Calculated properties

* HfSiS (P4/nmm): r²SCAN elongation of the Wulff shape 1, flatness of the Wulff construction 3.611, percentage area of the main crystallographic form in the equilibrium habit 63 %, weighted surface energy γ̄ (Wulff shape) 0.77 J m-2, E_f of a 5 nm nanoparticle -1.128 eV/atom, Wulff shape sphericity Ψ 0.71
* NbPd2Pt (Pmmn), (001) surface: r²SCAN surface energy γ 1.83 J m-2
* KAg2NbSe4 (Ama2): r2SCAN+rVV10 calculated Eg 1.59 eV
* B2 ScCu (110) surface: RPBE E_ads(O) from RPBE -2.41 eV
* TbRh3Sn2 (P-3m1), face: (0 0 1): a learned potential, on slabs that it relaxed and DFT didn't area-weighted surface energy of the Wulff shape (MLIP-relaxed slabs, no DFT relaxation) 1.45 J m-2, area fraction of the dominant facet family in the Wulff shape (MLIP-relaxed slabs, no DFT relaxation) 56 %, equilibrium morphology flatness from MLFF-optimised slabs without DFT re-optimisation 1.24, elongation of the Wulff construction from slabs optimized with a machine learning interatomic potential but not with DFT 1, sphericity of the equilibrium crystal shape from slabs relaxed with a machine-learning potential rather than DFT 0.92, proportion of the equilibrium habit covered by {001} faces, based on MLP-relaxed slabs without DFT re-relaxation 1 %
* ScSnO2 (R-3m), (01-18) surface: r2SCAN+rVV10 surface energy γ 0.91 J m-2
* Ni2MnGa (P4/mmm): r²SCAN largest atom-resolved magnetic moment 3.64 Bohr magnetons, magnetization 1.14 T, spin polarization ratio at the Fermi energy (absolute value) 15 %, ferromagnetic stabilization energy relative to the lowest competing magnetic order 41 meV per magnetic atom [experimental value: Ni2MnGa (14M martensite): saturation magnetisation = 0.603 T (nominal composition); Ni2MnGa (tetragonal martensite): ordered moment = 2.83 μB (for Mn, extrapolated to 0 K by fit, polarised neutron scattering)]
* RuAsTe (P21/c): r2SCAN+rVV10 calculated Eg 1.10 eV
* AgCd2GaSe2S2 (Cm): r2SCAN+rVV10 G-modulus 15 GPa, Young's modulus 41 GPa
* CuInI4 (I-4): r2SCAN+rVV10 volume per atom 37.5 Å^3/atom
* SrAg5 (20-21) surface (P6/mmm): r²SCAN surface energy γ 0.83 J m-2
* Ir3Al4 (Pnma), NSP calculation: r²SCAN volume per atom 15.2 Å^3/atom